DFT results

formula; space group; case; method; remark; result; expt.
CoNi; P-6m2, No. 187; (11-20) facet, 7.3 Å film; DFT (PBEsol); -; "DOS within ~0.2 eV of EF 1.427 states/eV per atom; spin polarisation of the electronic states near the Fermi level -73.56 %; max. atomic spin moment ms 1.970 μ_B"; -
Nb; Im-3m; (110) surface, 9.3 Å film; PET-OMat-S (machine-learned potential); -; surface formation energy 2.0 J m⁻²; Nb (Im-3m): mean surface energy 2.1 J/m² (high temperature, printed temperature unit doubtful)
Al3As2Sb; P3m1; P substituting for As (site 1 of 2), 1 in 8; DFT (PBEsol); -; "calculated maximum bandgap in the neighbourhood of the Fermi energy 0.520 eV; calculated E_LUMO − E_HOMO 0.520 eV"; -
TaMoSe4; P-6m2, No. 187; iodine at the selenium position (I_Se) (next to 3 Mo), 1 in 16; rev-vdW-DF2; doubtful: it includes the strain energy of another functional's geometry; substitution energy 0.9 eV; -
hafnium diselenide; -; ultrathin sheet; DFT-LDA; -; E_vac − E_CBM 5.2 eV; -
hP12-tungsten diboride; -; neutral boron-site vacancy (V_B) (site 3 of 3), 48-atom cell, B-rich; DFT (PBEsol); -; defect formation enthalpy ΔHf 0.0 eV; -
NaBiO2; I41/amd, No. 141; -; r2SCAN meta-GGA; -; formation energy -1.5 eV per atom; -
TaWN2; Pmm2, No. 25; neutral tantalum-site vacancy (V_Ta) (site 2 of 2), 24-atom cell, from the pure elements; r2SCAN meta-GGA; -; defect formation enthalpy ΔHf 0.7 eV; -
alpha-germanium telluride; R3m, No. 160; (11-20) facet, 6.2 Å film; r2SCAN meta-GGA; -; ionisation energy 4.9 eV; -
Mg2SnS3; P-3m1, No. 164; (10-10) facet, 16.4 Å film; WC; -; calculated lowest direct band-gap energy E_dir 1.034 eV; -
SiGe; P3m1; -; DFT (PBE); -; "calculated maximum bandgap in the neighbourhood of the Fermi energy 0.345 eV; calculated E_LUMO − E_HOMO 0.345 eV"; Si0.5Ge0.5 (alloy, amorphous): optical gap 1.43 eV (film, hydrogenated a-Si,Ge:H, about 50 at.% Ge, magnetron sputtered, Tauc plot)
HgInGaTe4; I-4; -; PET-OMAD-S (machine-learned potential); -; compression modulus 29 GPa; -
Ga2AlAs3; Imm2; (010) surface, 18.3 Å film; PBE0@PBE; -; calculated lowest direct band-gap energy E_dir 2.366 eV; -
Cd6TeS3Se2; Cm, No. 8; -; PBE+D3(BJ); -; formation energy -0.6 eV per atom; -
silver; -; substitutional tin (Sn_Ag), 1 in 27; DFT (PBE); doubtful; substitution energy -0.3 eV; -
tetragonal gamma-lithium aluminate; -; -; revTPSS; -; calculated lowest direct band-gap energy E_dir 4.616 eV; -
Pt3TeSSe4; -; ultrathin sheet; DFT (PBEsol); -; E_mix (reference: Pt3S2Se4 and Pt3Te2Se4 sheets of the same type) 12.42 meV/atom; -
AuCu; -; (110)-oriented film, about 10 Å thick, with Ti for the outermost Au; DFT (PBEsol); -; net spin moment 0.0 μ_B/atom; -
Cd3SSeTe; Cm, No. 8; -; Stillinger-Weber (force field); -; average volume per atom 29 Å^3/atom; -
YGaAlN3; Cm; -; DFT-LDA; -; average volume per atom 12 Å^3/atom; -
Nb2VN3; Pmn21, No. 31; (1 0 0) facet, 8.7 Å film; DFT (PBEsol); -; work function Φ 3.7 eV; -
NiAs-type AuSn; -; (10-10) facet, 15.3 Å film; DFT (PBE); -; "⟨dNN⟩ 2.844 Å; geometric slab thickness excluding atomic radii 13.60 Å; shortest interatomic distance 2.804 Å"; -
B3SbAs2; Imm2, No. 44; (0 1 0) facet, 15.7 Å film; SCAN; -; calculated VBM–CBM gap 0.2 eV; -
KInTe2; I4/mcm; -; PET-OMat-S+D3(BJ) (machine-learned potential); -; formation energy -0.7 eV per atom; -